crystal; symmetry; system; functional; remark; result
InGaZnO4 with an amorphous structure; -; "In atom (with a share of the trapped electrons; neighbours O at 2.13, 2.18, 2.22 and 2.23 Å; nearest metal Ga at 2.63 Å; 2.56 Å from the defect) at interstitial H (charge -1; as a hydroxyl; nearest metals Zn at 2.3 Å, Ga at 2.3 Å, In at 2.6 Å, Ga at 2.7 Å and Ga at 3.2 Å)"; r2SCAN; "such values missed their lab check, which had only other elements; a learned potential made the glass; it may ionize in a larger cell; metals trap two of the electrons, and in HSE06 such forms are almost never as stable as charge +1; includes a lasting rearrangement of the glass; the sign means little, as η is near 1"; "nuclear quadrupole interaction constant C_Q(¹¹⁵In) 214 MHz; electric-field-gradient (EFG) asymmetry η 0.82"
scandium-doped HfO2 in the polar Pca2_1 phase, Sc on 6.25% of cation sites with compensating V_O on 1.56% of O sites; -; fully relaxed Hf30Sc2O63 supercell, one special quasi-random structure; r2SCAN+rVV10; -; "volume per cation site 33.14 Å3; average polar anion displacement relative to the fluorite structure 0.272 Å"
the reaction CH2CHCH2* + O* → CH2CHCH* + OH* on Ir(111); -; -; r2SCAN+rVV10//rev-vdW-DF2; not checked against measurements; ΔEr (each adsorbed species calculated separately) 0.11 eV
the gas-phase dissociative ionization e⁻ + MnBr(CO)3 → MnBr(CO)2⁺ + CO + 2 e⁻; -; -; ωB97M-V//ωB97X-D3(BJ); "not checked against measurements; far from the other functionals"; thermochemical threshold Eth(0 K) 7.48 eV
amorphous Ta2O5; -; reaction Ta-O + H2O → Ta-OH + H-O of one molecule with one Ta-O bond, lowest found in a search over such bonds; r2SCAN+rVV10; "this method missed its lab check on reaction energies; a learned potential made the glass; the search is unsure in glasses with a metal; the attacked bond doesn't fully break"; ΔrE relative to the infinitely separated molecule and glass, negative if exoergic -1.36 eV
rutile SnO2; P4_2/mnm, no. 136; oxygen-site boron (B_O); r2SCAN; -; "number of unpaired electrons (q = +5) 0.0; number of unpaired electrons (q = +3) 0.0; number of unpaired electrons (q = +2) 1"
BH3 adsorbed on the hydroxylated α-Al2O3 (0001) surface (15.3 bridging OH nm⁻²); -; adsorbed without dissociation, 0.73/nm²; r2SCAN+rVV10; not checked against measurements; E_ads (vs. ½ B2H6) -0.62 eV
amorphous-phase GeS2; -; reaction S-S + HF → S-F + H-S of one molecule with one S-S bond, at one 2.05 Å bond picked as typical, with the attacked S bonded to 1 S and 1 Ge, and the leaving S to 2 S at an angle of 107° to the bond; transition-state theory on r2SCAN+rVV10; "not checked against measurements; a learned potential made the glass; other bonds change too; may be several orders of magnitude too high; the highest of 2 saddles; a higher saddle may lie on the way; no tunnelling or back reaction"; "log10 of the first-order rate constant in s⁻¹ at 25 °C for a molecule adjacent to the bond -30.5; log10 of the reaction rate per bond in s⁻¹ at 25 °C, in equilibrium with the gas at 1 bar -31.4"
clean (111) surface of rhodium; -; "surface Rh atom (bonded to 9 Rh, and to O and Ru of the adsorbate; 0.1 Å above the adsorbate-free surface's top heavy atom) beside reacted RuO4 (split into O3Ru (on Rh) and O (on Rh)), 1.01 nm⁻² coverage"; PBEsol ΔSCF on r2SCAN+rVV10 geometries; "its lab check passed, but had no case like this; other products may be lower"; "Rh 3d5/2 binding energy (referenced to the Fermi level, calibrated to one measured line) 307.19 eV; ΔEB(Rh 3d5/2) relative to the substrate line -0.03 eV"
pristine (100) face of TiN; -; ordered monolayer of the phosphonic acid C11H25O3P (R-PO(OH)2 → RPO3H* + ½ H2, R = undecyl), 2-molecule cell, 4.48 molecules/nm²; r2SCAN+rVV10 on rev-vdW-DF2 geometries; "this kind of calculation missed its lab check; such changes were mostly too negative"; work function difference (coated minus uncoated) 0.53 eV
amorphous gallium zinc oxide with an atomic Ga:Zn ratio of 2:1; -; "Ga atom (neighbours O at 1.82, 1.84, 1.89 and 1.91 Å; nearest metal Ga at 3.24 Å; 2.31 Å from the defect) at interstitial H (charge +1; as a hydroxyl; nearest metals Ga at 2.2 Å, Ga at 2.3 Å, Ga at 2.6 Å, Ga at 2.8 Å and Ga at 3.4 Å)"; HSE06 on r2SCAN geometries; "such values missed their lab check; a learned potential made the glass"; "⁷¹Ga NMR quadrupolar coupling parameter C_Q -20.5 MHz; electric-field-gradient (EFG) asymmetry η 0.52"
gas-phase protolysis Al(N(CH3)2)3 + CH3OH → Al(N(CH3)2)2(CH3O) + HN(CH3)2; -; -; ωB97M-V//ωB97X-D3(BJ); -; "298 K reaction enthalpy -47.8 kJ mol⁻¹; ΔG of reaction at 100 °C and 1 bar -58.2 kJ mol⁻¹; ΔG of reaction at 200 °C and 1 bar -60.7 kJ mol⁻¹; ΔG of reaction at 300 °C and 1 bar -63.1 kJ mol⁻¹; ΔG of reaction at 400 °C and 1 bar -65.4 kJ mol⁻¹"